First-principles data

r2SCAN+rVV10 gives LaRu4Sb12 (space group Im-3) a density of states within about 0.4 eV of the Fermi level of 0.508 states/eV per atom. PBE0 predicts that monoclinic As2Be4KP (space group No. 12) (remark: doubtful: the cell may not be fully relaxed) has a theoretical band gap of 1.28 eV. WC gives monoclinic AlGa2P3 (space group No. 8) (at 2 GPa) (remark: doubtful) a mean electron mass of 0.27 m_e. DD-r2SCANH gives triclinic C18H12N4 (space group No. 2) (+3% biaxial strain in the (001) plane) a theoretical smallest direct gap of 3.405 eV.